Calculated properties

| crystal | space group | system | theory | remark | energy of formation [eV] |
|---|---|---|---|---|---|
| tetragonal Sr2Rh4AgSn3 | P-4m2 | neutral Sn on the Rh site (Sn(Rh)) (site 1 of 3), 30-site supercell, all Δμ = 0 relative to the elemental phases | r²SCAN | - | 1.74 |
| CrPd14Ga | P4/mmm | neutral Pd vacancy (site 1 of 5), 32-atom cell, from the pure elements | PET-OMat-S (machine-learned potential) | - | 1.14 |
| triclinic Ga4Al3As7 | P1 | neutral As on the Ga site (As(Ga)) (site 2 of 2), 42-site supercell, all Δμ = 0 relative to the elemental phases | SOGGA11 | doubtful: it includes the strain energy of another functional's geometry | 2.22 |
| tetragonal HfTiIr2Co2Zn2 | P-4m2 | neutral Zn on the Hf site (Zn(Hf)), 32-site supercell, all Δμ = 0 relative to the elemental phases | MACE-MPA-0 (machine-learned potential) | - | 1.76 |
| monoclinic Au7Ag5 | C2/m | neutral vacant Ag site (Va(Ag)) (next to 2 Ag and 10 Au), supercell of 36 atoms, under gold-rich conditions | r2SCAN+SOC | doubtful: it includes the strain energy of another functional's geometry | 0.62 |
| rhombohedral Pb2HfSnO6 | R3 | neutral vacant Pb site (Va(Pb)) (site 1 of 2), 30-site supercell, all Δμ = 0 relative to the elemental phases | PET-MAD-S 1.6 (machine-learned potential) | - | 4.34 |
| tetragonal Nb2TiMoC4 | I-4m2 | neutral Nb on the Ti site (Nb(Ti)), 32-site supercell, all Δμ = 0 relative to the elemental phases | PBEsol | - | 0.83 |
| monoclinic BaLaF5 | C2/c | neutral La on the Ba site (La(Ba)), 28-site supercell, all Δμ = 0 relative to the elemental phases | optB88-vdW | doubtful: it includes the strain energy of another functional's geometry | 2.08 |